First-principles data

Task: estimate the r²SCAN result for NaAuHPS4 (P1).
Answer: volume 23.4 Å³/atom

Q: What does r²SCAN give for Mg2PN3 (Cmc21) (+1% biaxial strain in the (100) plane)?
A: The calculated smallest direct gap is 5.021 eV.

Q: What does optB88-vdW give for SrZnGaN (P4/nmm) (remark: doubtful)?
A: The density of states within about 0.2 eV of the Fermi level is 0.274 states/eV per atom.

Task: estimate the PET-OMat-S (machine-learned potential) result for B1 C2 Zn2 (I4/mmm, No. 139).
Answer: elastic constant C44 26.48 GPa, Poisson's ratio (Hill average) 0.377, longitudinal speed of sound in a polycrystal 5.848 km/s, transverse speed of sound in a polycrystal 2.595 km/s and elastic Debye temperature 394.8 K

Task: estimate the PET-OMat-S (machine-learned potential) result for As1 Mo1 P1 Ta1 (Imm2, No. 44).
Answer: lowest optical phonon at the zone centre (negative if imaginary) 124.6 cm⁻¹

Task: estimate the vdW-DF3-opt1 result for ordered Rb2Se0.5Te0.5 (R-3m, No. 166) (under biaxial strain of -2.4% in the (11-20) plane).
Answer: volume 44.2 Å³/atom

Task: estimate the HSEsol result for Br6 Ni1 Pt1 (R-3, No. 148) (remark: not the ground state).
Answer: lowest optical phonon at the zone centre (negative if imaginary) 64.27 cm⁻¹

Task: estimate the M06-SX result for SrIr2O6 (P-31m) (+5.4% shear strain between [11-20] and [1-100]).
Answer: net magnetic moment 0.00 μB/atom